Simulation summary

| crystal | space group | system | theory | remark | result | experiment |
|---|---|---|---|---|---|---|
| tetragonal WSeO6 | P4/nmm | lattice fixed to that of WMoO6 | DFT-PBEsol | - | density of states within about 0.4 eV of the Fermi level 0.187 states/eV per atom | - |
| trigonal Cu3In2AlO6 | P-3m1 | - | DFT-PBEsol | - | volume 12.4 Å³ per atom | - |
| orthorhombic ordered Ga0.5Al0.5As0.5P0.5 | Pmm2 | at 4.5 GPa | DFT-PBEsol | without LO-TO splitting | highest zone-center phonon frequency 454 cm⁻¹ | - |
| RuCoAl2 | Fm-3m | - | DFT-PBEsol | - | volume 12.3 Å³ per atom | - |
| hexagonal ScAuSi | P-6m2 | (0001)-plane biaxial strain: -1.5%, cell clamped out of plane | DFT-r2SCAN | - | mean distance to the nearest neighbour 2.577 Å; shortest distance from Si to its first shell of neighbours 2.464 Å; longest distance from Si to its first shell of neighbours 3.146 Å | - |
| tetragonal BaSnO2 | P4mm | - | rVV10 | doubtful | hole mass (harmonic mean over directions) 0.916 m_e | - |
| monoclinic Co2Pd3As | C2/m | - | DFT-PBE | - | volume 14.0 Å³ per atom | - |
| hexagonal W3AgS3 | P63/m | - | PET-MAD-S 1.6 (machine-learned potential) | - | volume 18.1 Å³ per atom | - |
| trigonal titanium dioxide (TiO2) | P3221 | - | DFT-PBEsol | doubtful | hole mass (harmonic mean over directions) 1.669 m_e | TiO2 (anatase, I41/amd): hole mass 0.8 m_e |
| cubic In4C3N | Pm-3m | - | PET-OMat-S (machine-learned potential) | - | lowest optical phonon at the zone centre (negative if imaginary) 118.0 cm⁻¹ | - |
| orthorhombic ordered PbS0.25Se0.25Te0.5 | Pmm2 | - | DFT-PBE | - | lowest optical phonon at the zone centre (negative if imaginary) -75.22 cm⁻¹ | - |
| Ba2NbTaO6 | P4/mmm | - | MACE-MPA-0 (machine-learned potential) | - | formation energy -2.96 eV per atom | - |
| monoclinic W2MoGe2Si4 | C2/m | - | DFT-PBEsol | - | density of states within about 0.2 eV of the Fermi level 0.119 states/eV per atom | - |
| CsCdI3 | Pm-3m | - | DFT-PBEsol | without LO-TO splitting | highest zone-center phonon frequency 114 cm⁻¹ | - |
| orthorhombic PdPtSeTe | Pmm2 | - | SevenNet-0 (machine-learned potential) | - | formation energy -0.31 eV per atom | - |
| trigonal ordered HgMn2Se2.5Te0.5 | P3m1 | - | DFT-PBEsol | - | volume 26.8 Å³ per atom | - |
| B2 rubidium chloride | - | (111)-plane biaxial strain: +3%, cell clamped out of plane | AM05 | - | calculated smallest direct gap 4.635 eV | unstrained RbCl (rocksalt, Fm-3m): band gap 8.2 eV (80 K, direct, Γ15(3/2)-Γ1 interband threshold, optical absorption) |
| hcp copper | P63/mmc | at 9 GPa | DFT-PBE | - | density of states within about 0.2 eV of the Fermi level 0.323 states/eV per atom | - |
| cubic lithium fluoride (LiF) | Fm-3m | - | PET-OMAD-S (machine-learned potential) | - | longitudinal speed of sound in a polycrystal 7.735 km/s; transverse speed of sound in a polycrystal 4.575 km/s; elastic Debye temperature 754.1 K | longitudinal speed of sound 7.16 km/s, transverse speed of sound 4.31 km/s, Debye temperature 734 K (from elastic constants measured near 0 K) |
| orthorhombic tridymite (silica) | C2221 | under biaxial strain of -1.2% in the (001) plane | DFT-PBE | - | static dielectric constant 4.0 | unstrained SiO2 (amorphous, fused quartz): static permittivity 3.78 (at 1 kHz) |
| monoclinic CaCdCl4 | P2/m | - | PBE+D3(BJ) | - | mean distance from the Cl site to its 3 nearest neighbours 2.699 Å | - |
| orthorhombic ordered GaP0.25As0.75 | Amm2 | under uniaxial strain of +2.4% in the [100] direction | DFT-PBE | doubtful: the gap is so narrow that the bands may be inverted | mean electron effective mass 0.02 electron masses | GaP0.25As0.75 (alloy, F-43m): electron mass 0.15 m_e (5.7e+18 carriers per cm³, 300 K, n-type, reflectivity and Faraday rotation) |
| GeSiO4 | Cmmm | +2% uniaxial strain along [100] | DFT-PBEsol | - | static dielectric constant 12.9 | - |
| PrCoMnSi2 | I-4m2 | - | DFT-PBEsol | - | density of states within about 0.2 eV of the Fermi level 1.986 states/eV per atom; spin polarisation near the Fermi level -28.26 %; largest spin moment on one atom 0.577 μB | - |